First-principles data

| Compound | Symmetry | System | Method | Remark | Result | experiment |
|---|---|---|---|---|---|---|
| monoclinic ordered PdGe0.5Si0.5(100) | No. 4 | 9.8 Å thin film | GGA-PBEsol | - | density of states within about 0.2 eV of the Fermi level 0.320 states/eV per atom | - |
| TaAs | I41md | Cd substituting for Ta, 1 in 18 | r²SCAN | - | substitution energy 3.41 eV | - |
| Lu2BiO2 | I4/mmm | - | r²SCAN | - | density of states within about 0.2 eV of the Fermi level 0.106 states/eV per atom | - |
| hexagonal La2PdSi3 | No. 191 | substitutional As impurity at the Si site, substitution level 1/12 | HSE | - | substitution energy -0.42 eV | - |
| orthorhombic Sc2PdCuAl4 | No. 38 | substitutional Ti impurity at the Sc site (next to 10 Al and 3 Cu), substitution level 1/8 | GGA-PBEsol | - | density of states within about 0.4 eV of the Fermi level 0.403 states/eV per atom | - |
| HgInAsSe | R3m | Ti substituting for In, 1 in 7 | GGA-PBEsol | - | substitution energy 0.08 eV | - |
| tetragonal ordered W0.5Mo2.5Al | No. 115 | - | r2SCAN+rVV10 | - | density of states within about 0.4 eV of the Fermi level 0.414 states/eV per atom | - |
| rhombohedral MnHgSe2 | No. 166 | - | GGA-PBEsol | - | volume 21.5 Å³/atom | - |
| monoclinic PtCu3Zn | No. 12 | - | r²SCAN | - | volume 12.7 Å³/atom | - |
| magnesium metasilicate post-perovskite | - | substitutional Br impurity at the O site (site 2 of 2), substitution level 1/36 | HSE | - | computed widest gap near the Fermi level 5.881 eV; computed gap between filled and empty levels 0.000 eV | undoped MgSiO3 (enstatite, Pbca): band gap 8.8 eV (300 K, normal-incidence specular reflectance) |
| monoclinic barium tungstate | No. 15 | substitutional Ge impurity at the O site, substitution level 1/16 | GGA-PBEsol | - | substitution energy 7.05 eV | - |
| orthorhombic Pd2PtNi5 | No. 65 | - | EAM (force field) | - | shear modulus (Hill average) 56.43 GPa; Young's modulus (Hill average) 153.2 GPa; highest zone-centre vibration of the computed cell 269.5 cm⁻¹; energy of mixing from Pt3Ni5 and Pd3Ni5 in the Cmmm structure 22.34 meV/atom; Poisson's ratio (Hill average) 0.358; longitudinal speed of sound in a polycrystal 4.651 km/s | - |
| Mg3Cd2Zn3O8 | Cm | Cl substituting for O (site 4 of 8), 1 in 16 | MACE-MPA-0 (machine-learned potential) | - | substitution energy 2.61 eV | - |
| KNiAu3C6N6 | P312 | neutral H interstitial, 34-atom cell, from the pure elements | HSE | doubtful: it includes the strain energy of another functional's geometry | formation energy 1.64 eV | - |
| tetragonal RuPt5(110) | No. 123 | 7.7 Å thin film | GGA-PBEsol | - | density of states within about 0.2 eV of the Fermi level 1.393 states/eV per atom | - |
| Au2Ag | Pnma | (100) surface, 8.7 Å film | HISS | - | computed band gap 0.00 eV | - |
| elpasolite Rb2NaNiF6 | - | - | GGA-PBEsol | - | density of states within about 0.4 eV of the Fermi level 0.278 states/eV per atom; spin polarisation near the Fermi level 93.57 %; largest spin moment on one atom 0.795 μB | - |
| 1T-TiSe2 | P-3m1 | Nb substituting for Ti, 1 in 9 | r2SCAN+D3(BJ) | - | lattice constant a 3.526 Å; lattice constant c 6.076 Å; mean distance from the doped site to its 6 nearest neighbours 2.582 Å; change in volume per atom 0.046 % | - |
| rhombohedral Mn2Cr3AlSe8 | No. 166 | neutral Mn-on-Cr antisite, simulation box of 28 atoms | HSE | - | computed widest gap near the Fermi level 0.424 eV; computed gap between filled and empty levels 0.000 eV; net spin moment of the cell 39 μB; largest spin moment on one atom 4.471 μB | - |
| rhombohedral Pt2Te3 | No. 166 | substitutional Sb impurity at the Pt site (next to 3 Pt and 3 Te), substitution level 1/16 | optB88-vdW | - | density of states within about 0.4 eV of the Fermi level 0.390 states/eV per atom | - |
| trigonal InAuCuBi(11-20) | No. 156 | 8.7 Å thin film | GGA-PBEsol | - | density of states within about 0.2 eV of the Fermi level 0.546 states/eV per atom | - |
| trigonal MgPbSnSe3(11-20) | No. 156 | 10.3 Å thin film | HSE | - | ionization potential 4.78 eV | - |
| Hf2Zr3S7Se3 | - | V substituting for Hf (next to 2 S and 4 Se) in a sheet, 1 in 4 | GGA-PBEsol | doubtful: the cell isn't fully relaxed | substitution energy 2.60 eV | - |
| Ti3W2Zn | - | (110) film, about 9 Å thick, with Hf for the outermost Ti | PBEsol+DMFT | - | largest lasting moment of a d shell in the paramagnet 0.100 μB; largest instantaneous moment of a d shell 1.629 μB; mass enhancement of the quasiparticles 1.038 | - |
| hexagonal Mg3Y3PdCu2(10-10) | No. 189 | 6.4 Å thin film | GGA-PBEsol | - | density of states within about 0.2 eV of the Fermi level 0.861 states/eV per atom | - |
| Na2Li2NpO5 | Cm | - | r²SCAN | - | largest spin moment on one atom 1.247 μB | - |
| Ta3S2 | I4/mmm | Hf substituting for Ta (10-fold site), 1 in 15 | HSE06+D3(BJ) | - | density of states within about 0.4 eV of the Fermi level 0.349 states/eV per atom | - |
| orthorhombic HfNb2B4 | No. 71 | neutral B vacancy defect (3-fold site), 35-atom host supercell, chemical potentials taken from the elemental phases | SevenNet-l3i5 (machine-learned potential) | - | formation energy 1.75 eV | - |
| tetragonal Cs2TcBr4I2(101) | No. 139 | 12.4 Å thin film | GGA-PBEsol | - | density of states within about 0.2 eV of the Fermi level 1.381 states/eV per atom | - |
| tetragonal Ba2Mg4Sn3Bi | No. 115 | - | BEEF-vdW | - | density of states within about 0.4 eV of the Fermi level 0.209 states/eV per atom | - |
| stannite copper zinc silicon sulfide | - | substitutional Te impurity at the S site, substitution level 1/16 | HSE | - | substitution energy 1.27 eV | - |
| Sn2Si5 | P1 | Al substituting for Si (site 10 of 10), 1 in 20 | TM | - | density of states within about 0.4 eV of the Fermi level 0.127 states/eV per atom | - |